Formula; Case; Method; Remark; Reaction threshold energy from thermochemistry at 0 K [eV]
gas-phase dissociative electron attachment e⁻ + Se(NH2)(OiPr) → Se(NH2)⁻ + OiPr; -; ωB97M-V//ωB97X-D3(BJ); not checked against measurements; 0.94
gas-phase dissociative ionization e⁻ + BMe(AsH3) → B(AsH3) + CH3⁺ + 2 e⁻; -; CCSD(T)//ωB97X-D3(BJ); "not checked against measurements; a ground state's spin is unsure"; 13.51
gas-phase reaction e + NbO(NH2)3 → Nb(NH2)3 + O⁺ + 2e; -; r2SCAN-D4//ωB97X-D3(BJ); "not checked against measurements; a structure keeps a stray imaginary mode"; 21.73
gas-phase dissociative ionization e⁻ + InMe3(NMe3) → InMe2(NMe3)⁺ + CH3 + 2 e⁻; -; B2GP-PLYP-D3(BJ)//ωB97X-D3(BJ); not checked against measurements; 7.65
reaction SF2Br(g) + e⁻ → SF2⁺(g) + Br⁻(g) + e⁻; -; B2GP-PLYP-D3(BJ)//ωB97X-D3(BJ); not checked against measurements; 7.24
the gas-phase dissociative electron attachment e⁻ + InEt2(hmds) → InEt2 + hmds⁻; hmds: bis(trimethylsilyl)amido; PBE0-D3(BJ)//ωB97X-D3(BJ); not checked against measurements; 1.07
AlH2⁻ + H2O⁺ ion-pair channel of gas-phase AlH2(OH2) under electron impact; -; CCSD(T)//ωB97X-D3(BJ); not checked against measurements; 12.05
gas-phase DEA pathway from TeH(SiH3) to the fragment anion SiH3⁻ and its neutral counterpart TeH; -; CCSD(T)//ωB97X-D3(BJ); not checked against measurements; 1.21
gas-phase dissociative electron attachment e⁻ + SiF(OEt) → SiF⁻ + OEt; -; ωB97M-V//ωB97X-D3(BJ); "not checked against measurements; a structure keeps a stray imaginary mode"; 4.23
gas-phase ion-pair formation e⁻ + ZnMe(OSiH3) → Zn(OSiH3)⁻ + CH3⁺ + e⁻; -; r2SCAN-D4//ωB97X-D3(BJ); not checked against measurements; 11.18
the gas-phase dissociative ionization e⁻ + SO(OH) → S(OH)⁺ + O + 2 e⁻; -; ωB97M-V//ωB97X-D3(BJ); not checked against measurements; 14.38
the gas-phase dissociative ionization e⁻ + NiCl(OH) → Ni(OH)⁺ + Cl + 2 e⁻; -; PBE0-D3(BJ)//ωB97X-D3(BJ); not checked against measurements; 12.56